Calculated properties

PW91 predicts that SrZrO<sub>3</sub> (strontium zirconate) in R3m, No. 160 (remark: doubtful: it includes the strain energy of another functional's geometry) has an energy relative to the Pm-3m structure of -3.92 meV/atom.

PBE gives Pb<sub>3</sub>SnNb<sub>2</sub>O<sub>9</sub> in P-3m1, No. 164 (remark: doubtful: it includes the strain energy of another functional's geometry) an energy of formation of -1.79 eV/atom.